First-principles data

DFT (r2SCAN) gives Na3VO4·3H2O in #146 a B/G ratio of 1.79, a longitudinal sound velocity of 5.73 km/s, a transverse acoustic velocity of 3.24 km/s, a Debye-averaged speed of sound of 3.60 km/s, a θ_D of 510 K and a κ_min of 1.5 W/mK. DFT (r2SCAN) gives CoPS in P213 a B/G ratio of 1.14, a longitudinal sound velocity of 8.19 km/s, a transverse acoustic velocity of 5.21 km/s, a Debye-averaged speed of sound of 5.73 km/s, a θ_D of 723 K and a κ_min of 1.9 W/mK. DFT (r2SCAN) predicts that ZrRh5Ga4 in P4/mmm (remark: metallic, and in good metals electrons carry most of the heat) has a B/G ratio of 2.52, a longitudinal sound velocity of 5.52 km/s, a transverse acoustic velocity of 2.81 km/s, a Debye-averaged speed of sound of 3.15 km/s, a θ_D of 386 K and a κ_min of 1.1 W/mK. DFT (r2SCAN) gives ScMnAsO in #129 a B/G ratio of 3.39, a longitudinal sound velocity of 4.80 km/s, a transverse acoustic velocity of 2.21 km/s, a Debye-averaged speed of sound of 2.49 km/s, a θ_D of 298 K and a κ_min of 0.83 W/mK.